Simulation summary

1. Bi$_2$Ca$_2$O$_5$ [P$\bar{1}$]: the study of doping limits (r²SCAN, against HSE06's band edges) p-type doping limit relative to the valence band maximum 1.14 eV